DFT results

Compound & Space group & System & Method & Result \\
\hline
BaFeF4 & Cmc2_1 & - & r2SCAN+U & Ba 5p electron count per atom (filled states) 5.9; Ba 5p-band center vs. VBM (occupied states) -11.90 eV; Fe 3d electron count per atom (filled states) 6.1; Fe 3d-band center vs. VBM (occupied states) -3.28 eV; F 2p electron count per atom (filled states) 5.8; F 2p-band center vs. VBM (occupied states) -4.85 eV \\
In2Se3 (indium(III) selenide) & P-3m1 & - & r2SCAN+rVV10 & hole eff. mass (ab plane) 1.3 m_0; hole effective mass along [001] 0.37 m_0 \\
C16H17IO3 & P-1 & - & r2SCAN+rVV10 & I 5p electron count per atom (filled states) 4.9; I 5p-band center vs. VBM (occupied states) -1.95 eV \\
CuP2TeO8 & P2_1/m & - & r2SCAN meta-GGA & electron density-of-states effective mass 9.1 m_0; effective conduction band density of states (300 K) 6.9e+20 per cm³; energy of the next same-spin conduction band above the lowest conduction band 0.06 eV; m_h* 4.2 m_0; hole DOS effective mass 6.3 m_0; effective DOS N_v (T = 300 K) 4e+20 per cm³ \\
GaSbF6 & C2/m & - & r2SCAN with spin–orbit coupling & valence-band spin splitting 0.00 meV; linear-in-k valence-band spin-splitting parameter 0.00 eV Å; CB spin splitting 0.00 meV; conduction band spin splitting parameter α_c 0.00 eV Å \\
Rh2Ga & Pnma & - & r2SCAN meta-GGA & minimum rhodium–gallium bond distance d_min 2.52 Å \\
Sc3Mg7 & C2/m & - & r2SCAN meta-GGA & Drude plasma energy ħΩ_p 3.25 eV; root mean square (RMS) electron velocity on the Fermi surface 3.62 ×10⁵ m/s; product of resistivity and mean free path 18.5 ×10⁻¹⁶ Ω m²; minimum unscreened plasma frequency 2.86 eV; largest principal plasma frequency 3.58 eV; product of bulk resistivity and mean free path (ρ_0λ) along the optimal axis 15.8 ×10⁻¹⁶ Ω m² \\
Ca2MgIr4Ga3 & P-4m2 & 193Ir Mössbauer parameters & r2SCAN meta-GGA & ⟨δ⟩ relative to Ir metal 0.54 mm/s \\
KCoOsP2 & I-4m2 & - & r2SCAN meta-GGA & interband part of Im ε(ω) at a photon energy of 0.5 eV 12; interband part of Im ε(ω) at a photon energy of 0.75 eV 3.7; interband part of Im ε(ω) at a photon energy of 1 eV 4.7; interband part of Im ε(ω) at a photon energy of 1.25 eV 7.9; interband part of Im ε(ω) at a photon energy of 1.5 eV 10; interband part of Im ε(ω) at a photon energy of 2 eV 14 \\
AlTeS2 & R-3m & - & r2SCAN meta-GGA & interband part of Im ε(ω) at a photon energy of 3 eV 7.1; interband part of Im ε(ω) at a photon energy of 5 eV 3.6 \\
BaCu2O2 & I4_1/amd & - & r2SCAN meta-GGA & Ba 5p electron count per atom (filled states) 5.9; Ba 5p-band center vs. VBM (occupied states) -12.48 eV; Cu 3d electron count per atom (filled states) 9.6; Cu 3d-band center vs. VBM (occupied states) -1.74 eV; O 2p electron count per atom (filled states) 5.2; O 2p-band center vs. VBM (occupied states) -3.86 eV \\
ZnIn4Ga5 & C2 & - & r2SCAN meta-GGA & principal component of the electric field gradient at the zinc site 0.74 ×10²¹ V/m²; η of the EFG at Zn 0.68; Zn quadrupolar coupling constant C_Q (absolute value) 2.17 MHz; max. NQR freq. (Zn) 0.605 MHz \\
Bi2MoSbO8 & Cmmm & - & r2SCAN+U & bulk modulus divided by modulus of rigidity 2.63; longitudinal wave speed c_L 5.59 km s⁻¹; shear-wave speed c_s 2.81 km s⁻¹; average sound velocity 3.15 km s⁻¹; θ_Debye 388 K; κ_L,min 1.1 W/(m·K) \\
Rb3K3MgBr8 & R-3m & - & r2SCAN with spin–orbit coupling & r2SCAN band gap with spin-orbit coupling 4.68 eV \\
TiNb2Bi & Cmcm & - & r2SCAN meta-GGA & titanium 3d density of states at the Fermi energy per eV per titanium atom 1.29; niobium 4d density of states at the Fermi energy per eV per niobium atom 0.64; bismuth 6s density of states at the Fermi energy per eV per bismuth atom 0.016; bismuth 6p density of states at the Fermi energy per eV per bismuth atom 0.17 \\
Mg3Ag4Zn4 & I4/mmm & - & r2SCAN meta-GGA & interband part of Im ε(ω) at a photon energy of 3 eV 11; interband part of Im ε(ω) at a photon energy of 5 eV 2.2 \\
HfVN & P4/nmm & - & r2SCAN meta-GGA & single-crystal elastic constant C11 440 GPa; single-crystal elastic constant C12 162 GPa; single-crystal elastic constant C13 143 GPa; single-crystal elastic constant C33 445 GPa; single-crystal elastic constant C44 150 GPa; single-crystal elastic constant C66 201 GPa \\
Y2Au3Al4Sn & P-4m2 & - & r2SCAN meta-GGA & calculated E_g 0.0 eV \\
Nb2MnRu & P4/mmm & - & r2SCAN meta-GGA & electronic DOS at the Fermi energy 0.53 per eV per atom \\
Zr3CuS & Cmcm & - & r2SCAN meta-GGA & ε_1 at 633 nm -0.55; absorptive part ε_2 of the complex permittivity for 633 nm light 19 \\
Tl4AcNp3O12 & Im-3m & - & r2SCAN meta-GGA & calculated E_g 0.6 eV \\
KPdSb2 & R3m & - & r2SCAN+rVV10 & formation energy -0.4 eV/atom \\
EuNi2B2C & I4/mmm & - & r2SCAN meta-GGA & average Bader volume per Eu atom 15.8 Å³; average Bader volume per Ni atom 12.0 Å³; average Bader volume per B atom 6.6 Å³; average Bader volume per C atom 13.8 Å³ \\
MgRh4Si6 & I-42m & - & r2SCAN meta-GGA & maximum ρλ over the transport axes 113 ×10⁻¹⁶ Ω m² \\
Hf2TaGe6 & C222 & - & r2SCAN meta-GGA & CIELAB lightness L* 81; a* value 1; CIELAB yellow-blue coordinate b* -1; CIELAB chroma C* 2 \\
Rb3TlW2S8 & P-3m1 & - & r2SCAN with spin–orbit coupling & valence-band spin splitting 0.00 meV; linear-in-k valence-band spin-splitting parameter 0.00 eV Å; CB spin splitting 0.00 meV; conduction band spin splitting parameter α_c 0.00 eV Å \\
SrEuTe2 & R-3m & - & r2SCAN+rVV10 & interband part of Im ε(ω) at a photon energy of 3 eV 3.6; interband part of Im ε(ω) at a photon energy of 5 eV 7.3 \\
Cs3FeO4 & Imm2 & - & HSE06 hybrid DFT & largest magnitude of the magnetisation integrated over one Fe-centred atomic sphere 2.31 μB; largest magnitude of the magnetisation integrated over one O-centred atomic sphere 0.14 μB \\
Cs2In3 & I4/mmm & - & r2SCAN meta-GGA & single-crystal elastic constant C11 48.2 GPa; single-crystal elastic constant C12 0.0 GPa; single-crystal elastic constant C13 8.9 GPa; single-crystal elastic constant C33 26.9 GPa; single-crystal elastic constant C44 9.9 GPa; single-crystal elastic constant C66 8.9 GPa \\
C6H20N2S6 & P2/c & - & r2SCAN+rVV10 & formation energy -0.2 eV/atom \\
YMoMnSi2 & I-4m2 & - & r2SCAN meta-GGA & volume 17 Å^3/atom \\
MgZrCoRh & F-43m & - & r2SCAN meta-GGA & interband part of Im ε(ω) at a photon energy of 3 eV 16; interband part of Im ε(ω) at a photon energy of 5 eV 9.4 \\